r2SCAN meta-GGA predicts that the point defect P_{Al} in ordered In0.125Al0.875N in Cm (an ordered alloy, on the 2a site with 4 N neighbours at a mean 1.91 Å) has a Bader charge of the P atom in charge state -2 of 0.36 e.